[optPBE-vdW] orthorhombic TiCoSn (100) surface [#62], 12.4 Å slab (remark: doubtful: it includes the strain energy of another functional's geometry): γ_surf = 1.57 J/m2
[HISS] HfTa4Si3 [I4/mcm], (101) surface, 11.3 Å film (remark: doubtful: it includes the strain energy of another functional's geometry): γ_surf = 2.14 J/m2
[DFT-HSE06] hexagonal Mn (0001) surface [#194], 5.9 Å slab (remark: doubtful: it includes the strain energy of another functional's geometry): γ_surf = 3.33 J/m2
[MACE-MPA-0 (machine-learned potential)] La2Cu2Ga [Immm], (100) surface, 8.6 Å film: γ_surf = 0.91 J/m2
[DFT-r2SCAN] tetragonal GdPtSi (100) surface [#109], 8.2 Å slab (remark: doubtful: it includes the strain energy of another functional's geometry): γ_surf = 1.55 J/m2
[DFT-HSE06] tetragonal VCr7 (100) surface [#139], 6.0 Å slab (remark: doubtful: it includes the strain energy of another functional's geometry): γ_surf = 3.84 J/m2
[MACE-MPA-0 (machine-learned potential)] orthorhombic AgInHfS3 (110) surface [#63], 10.5 Å slab: γ_surf = 0.42 J/m2
[r²SCAN+D3(BJ)-ATM+SOC] orthorhombic CaAuZn3 (110) surface [#63], 20.5 Å slab (remark: doubtful: it includes the strain energy of another functional's geometry): γ_surf = 0.99 J/m2
[mBEEF] monoclinic Ti3VC2N2 (010) surface [#12], 4.5 Å slab (remark: doubtful: it includes the strain energy of another functional's geometry): γ_surf = 3.06 J/m2
[DFT-PBEsol] tetragonal Co4Ni5 (001) surface [#139], 6.9 Å slab: γ_surf = 2.83 J/m2
[PET-OMat-S (machine-learned potential)] orthorhombic VNiGe (010) surface [#62], 7.2 Å slab: γ_surf = 2.13 J/m2
[DFT-PBEsol] orthorhombic MgHg2S3 (010) surface [#44], 18.4 Å slab: γ_surf = 0.26 J/m2